Simulation summary

compound & symmetry & system & method & remark & result \\
\hline
hexagonal lanthana & P-3m1 & (V_La–Ge_La) defect complex & HSE06 hybrid DFT & the host may rearrange around Ge_La–v_La(+1); Ge_La–v_La can rearrange into a lower defect & net spin moment (charge +1) 1 μB \\
β-lithium phosphate & - & Zn_Li, site multiplicity 4, Wyckoff letter b, coordinates 0.25, 0.33, 0.5 & r²SCAN with HSE06 band edges & further charges may be stable & transition level above valence band (+1/-1) 6.12 eV; transition level below conduction band (+1/-1) 1.89 eV \\